DFT results

V_O with H and F added, near the amorphous Al2O3/amorphous SiO2 interface, 0.6 Å deep in a-Al2O3, measured from interface 1 by HISS (remark: one site in one model; a lower structure may be missing; includes a wider rearrangement of the stack; not checked against measurements) => E_b relative to isolated H and F atoms (positive if bound), charge state q = +2 before and after binding 8.78 eV, E_b relative to isolated H and F atoms (positive if bound), E_F at the valence-band maximum of a-Al2O3 8.78 eV, binding energy vs. free H + free F atoms (bound if > 0), Fermi energy at the centre of the a-Al2O3 gap 8.78 eV